DFT results

* Cl-doped Σ9 (114)[1-10] symmetric tilt grain boundary of fcc Ir, replacing iridium 0.2 Å from the grain-boundary plane, one solute atom for every 1.25 nm²: r²SCAN (remark: this method missed its lab check) segregation energy from a substitutional site in bulk Ir (negative if bound) -1.82 eV
* Si at the Ir(111)/TiN(111) coincidence interface with N-terminated TiN, interfacial solute density of one atom per 1.02 nm², 16:13 surface cells in coincidence at 13.9°, TiN side strained by 0.8% and 0.8%: PBEsol (remark: not checked against measurements; an idealized interface, with no sites tried inside the TiN) segregation energy from a substitutional site in bulk Ir (negative if bound) (most stable site) -1.34 eV